| Compound | System | Theory | Remark | Result |
|---|---|---|---|---|
| hydroxylated m-HfO₂(1̄11) (2.3 terminal OH/nm², 2.3 bridging OH/nm²) | reaction O-[C3H9Si]* + Ru(EtCp)2 → O-Ru(EtCp)* + [C3H9Si]EtCp (Ru(EtCp)2 = bis(ethylcyclopentadienyl)ruthenium) at a full inhibitor layer of (dimethylamino)trimethylsilane (bound by SiMe3(NMe2) + H* → SiC3H9* + C2H7N; 3.1 per nm²), 1.31 nm² cell, gas at 10 Pa | transition-state theory on rev-vdW-DF2//r2SCAN+rVV10 | not checked against measurements; crowded by its periodic images; from a constrained structure, not a true saddle; the final products' energy is unknown; with estimated vibrations | log10 of the net rate per site in s⁻¹ at 150 °C, ignoring competing reactions -66.0; log10 of the net rate per site in s⁻¹ at 250 °C, ignoring competing reactions -53.6; log10 of the net rate per site in s⁻¹ at 350 °C, ignoring competing reactions -45.2 |
| β-Si3N4(0001) with 6.0 OH and 6.0 NH per nm², carrying the product of O-H* + Mo(NtBu)2(NMe2)2 → O-Mo(NtBu)2(NMe2)* + HNMe2 | reaction Mo(NtBu)2(NMe2)* + H2 → MoH(NtBu)(NHtBu)(NMe2)*, 1.50 nm² cell, gas at 10 Pa | transition-state theory on HSE06-D3(BJ)//r2SCAN+rVV10 | not checked against measurements; a lower path may exist; the precursor's own reaction is doubtful; the product can fall back, so it assumes a further step that takes 1 s; the slab has a lower form; with estimated vibrations | log10 of the net rate per site in s⁻¹ at 150 °C, ignoring competing reactions -15.1; log10 of the net rate per site in s⁻¹ at 250 °C, ignoring competing reactions -12.0; log10 of the net rate per site in s⁻¹ at 350 °C, ignoring competing reactions -11.8; log10 of the net rate per site in s⁻¹ at 450 °C, ignoring competing reactions -11.8 |